DFT results

formula	space group	case	method	(V − V_0)/V_0 [%]
CuPt-ordered Ga0.5Al0.5As	R3m	at 1 GPa	r2SCAN meta-GGA	-1.305